Computed values

rev-vdW-DF2 run on amorphous SiO₂ surface carrying 4.1 × 10¹⁴ OH/cm², band of the C-C stretch of CH2 bonded to C and Si (mixed with the C-C stretch of CH3 bonded to C; rock of CH3 bonded to C; one mode per cell) at the reacting site after the step O-H* + Si(nPr)(OMe)3 → O-Si(nPr)(OMe)2* + MeOH, 1.5 nm² per periodic cell (remark: not checked against measurements; one small patch, and a learned potential made the glass; the product may have lower forms) finished: IIR per cell (E ⊥ surface) = 4.5 km/mol
HSE06 run on monoclinic HfO₂ [P2₁/c], pair made of a Ba atom occupying a Hf lattice site and interstitial Cu, charge 0, spin 1/2, about C1 symmetry, nucleus: O with 1 Cu at 1.91 Å, 2 Hf at 2.11 to 2.13 Å and 1 Ba at 2.55 Å, 1.91 Å from the atom with the most spin finished: ¹⁷O principal hyperfine coupling constant (smallest in magnitude) = -12.3 MHz, oxygen-17 hyperfine interaction tensor eigenvalue with the middle absolute value = -12.4 MHz, largest-magnitude principal value of the ¹⁷O hyperfine tensor = -62.1 MHz, core spin-polarisation contribution to A_iso(¹⁷O) = 13.3 MHz
HSE06 on r2SCAN geometries run on In₂O₃ (amorphous), In atom (bonded to 6 O; 3.85 Å from the defect) at an O vacancy with one H 2.1 Å away (charge -1; as H on metal; the missing O was bonded to 3 In; the metals nearest to the vacant site are In at 1.6 Å, In at 1.8 Å, In at 2.1 Å, In at 3.6 Å and In at 3.8 Å) (remark: such values missed their lab check, which had only other elements; a learned potential made the glass; it may ionize in a larger cell; metals trap two of the electrons, and in HSE06 such forms are almost never as stable as charge +1) finished: ¹¹⁵In nuclear quadrupole coupling constant (C_Q) = -145 MHz
r2SCAN+rVV10 run on amorphous phase of As₂Se₃, reaction Se-Se + H2 → Se-H + H-Se of one molecule with one Se-Se bond, at one 2.36 Å bond picked as typical, with the attacked Se bonded to 1 Se and 1 As, and the leaving Se to 1 Se and 1 As at an angle of 108° to the bond, in the product (remark: a learned potential made the glass) finished: interatomic distance between the attacked and leaving selenium atoms = 3.78 Å, distance between the attacked Se and the attacking H of the molecule = 1.48 Å, attacking hydrogen–transferred hydrogen separation = 2.72 Å, distance d(Se–H) between the leaving and transferred atoms = 1.49 Å
r²SCAN run on cubic Zn₄SeS₃ [P4̄3m], interstitial Al, chemically ordered alloy (remark: the guest may have taken a host atom's site) finished: Q_Bader(Al), q = +1 = 2.26 e
PBEsol run on bare Mo(110), band of the bend of SiH bonded to four Mo (2 modes per cell) at the reacting site after the step SiH2* → SiH* + H* (earlier: SiH4 dissociates at its bond to H, then the fragment gives H to the face), 1.1 nm² cell (remark: not checked against measurements; the product may have lower forms) finished: IIR per cell (E ⊥ surface) = 0.0 km/mol
r²SCAN run on Si, pair made of substitutional In and interstitial Ni, lowest-energy configuration for each charge state finished: ε(+1/0) − Ev = 0.04 eV, d(ET − EV)/dp, +1/0 level = -2 meV/GPa, ∂(E_CBM − ε(+1/0))/∂P = -15 meV/GPa
r²SCAN run on a Si dangling bond (backed by three Si) near the interface of HfO2 on Si(001), 0.7 Å into the Si from interface 2, the lower (001) face of Si against HfO2, total charge 0, reaction: Si-H + HF → Si-F + H2 (remark: one path at one site in one model; not checked against measurements) finished: E_rel of the initial state (ref. charge-neutral passivated site alone and free HF) = -0.59 eV, transition-state energy relative to the isolated neutral passivated site and gas-phase HF = 0.96 eV, final-state energy EFS measured from the neutral passivated site and gas-phase HF at infinite separation = -1.35 eV, reaction energy referenced to isolated reactants, with the products fully separated = -1.38 eV